In2AlGaS4 (space group C2, monoclinic) (C2-type order, 33% pairs of dissimilar atoms) was studied in DFT (PBEsol), where its E − E(C2 order, 100% unlike pairs) equals -1.255 meV atom⁻¹.